HSE06 ΔSCF on r2SCAN geometries gives a nearest-neighbor V_As–Cu_Ga pair in zincblende GaAs (F-43m) (charge +1, atom: Cu with 3 As at 2.30 Å, part of the defect) (remark: such values missed their lab check, which had only other elements; one k-point can split like atoms by about 0.3 eV) a core-level Cu 2p binding-energy shift (relative to Cu on Ga's site at charge -2) of 0.93 eV.